Calculated properties

Compound & Space group & System & Method & Remark & Result \\
\hline
α-quartz SiO2 & P3_221 & gold interstitial defect (Au_{i}), net spin moment: 0 μB for charge +1, 1 μB for charge 0 & HISS & one charge is never the lowest (negative U); such values missed their lab check & emission FWHM at 0 K for electron capture in charge state +1 0.59 eV; spectral width of the emission at T = 0 K (h⁺ capture, initial q = 0) 0.56 eV \\
monoclinic HfO2 & P21/c & C on O's site, on the O site with 4 Hf neighbours at a mean 2.20 Å, net spin 1 μB at charge +1 and 0 μB at charge 0, in a metastable form at charge +1 & DD-r²SCAN & one charge is never the lowest (negative U); the host also self-traps holes; such values missed their lab check & spectral width of the emission at T = 0 K (h⁺ capture, initial q = 0) 0.54 eV \\
wurtzite GaN & P6_3mc & tungsten-on-gallium substitution (W_{Ga}), net spin moment: 1 μB for charge +2, 2 μB for charge +1 & HISS & such values missed their lab check & emission FWHM at 0 K for electron capture in charge state +2 0.48 eV; spectral width of the emission at T = 0 K (h⁺ capture, initial q = +1) 0.48 eV \\
monoclinic ZrO2 & - & mercury-on-zirconium substitution (Hg_{Zr}), spin-polarized, total moment 1 μB at charge state +1 and 0 μB at charge state 0, not the lowest-energy structure but a metastable one at charge state +1 & HSE & such values missed their lab check & emission FWHM at 0 K for electron capture in charge state +1 0.51 eV \\
monoclinic Ga2O3 & - & carbon-on-oxygen substitution (C_{O}), O sublattice position coordinated by 3 Ga atoms, mean separation 1.91 Å, total spin magnetization 0 μB (charge state +4), 1 μB (charge state +3), metastable state of the +4 defect & DD-r²SCAN & it has rearranged away from the named sites; one charge is never the lowest (negative U); an unsure charge correction; the host also self-traps holes; such values missed their lab check & spectral width of the emission at T = 0 K (h⁺ capture, initial q = +3) 0.63 eV \\
rutile (TiO2) & - & silver-on-titanium substitution (Ag_{Ti}), net spin moment: 1 μB for charge -2, 0 μB for charge -3 & DD-r²SCAN & depends on the cell's size; such values missed their lab check & emission FWHM at 0 K for electron capture in charge state -2 0.49 eV \\
alpha-Al2O3 & R-3c & interstitial Ru, net spin 2 μB at charge +4 and 1 μB at charge +3 & r²SCAN & the same atoms are lower as another defect; it has rearranged away from the named sites; an unsure charge correction; such values missed their lab check & emission FWHM at 0 K for electron capture in charge state +4 0.69 eV \\
diamond-cubic Ge & - & tin–hydrogen defect pair (Sn_{Ge}–H_{i}), net spin moment: 1 μB for charge 0, 0 μB for charge -1 & HSE & one charge is never the lowest (negative U); such values missed their lab check & emission FWHM at 0 K for electron capture in charge state 0 0.09 eV; spectral width of the emission at T = 0 K (h⁺ capture, initial q = -1) 0.07 eV \\